Calculated properties

## InGaZnO4 (amorphous), In atom (bonded to 6 O; 3.37 Å from the defect) at interstitial H (charge -1; as H on metal; nearest metals Ga at 1.6 Å, In at 2.1 Å, In at 2.7 Å, Zn at 3.3 Å and In at 3.4 Å)
LAK on r²SCAN geometries results
remark: such values missed their lab check, which had only other elements; a learned potential made the glass; usually not the lowest form at this charge
¹¹⁵In nuclear quadrupole coupling constant (C_Q): 121 MHz

## cubic NiAl (nickel monoaluminide) in Pm-3m, tin diffusion by exchange with a vacancy, occupying the Al lattice site, associated with a missing Al atom
optB86b-vdW on r²SCAN geometries results
remark: not checked against measurements; an upper bound; activation energies built on it missed their lab check
activation energy for migration in three dimensions: 2.04 eV
peak energy of the highest impurity–vacancy exchange step, measured from the most strongly bound impurity–vacancy pair: 1.51 eV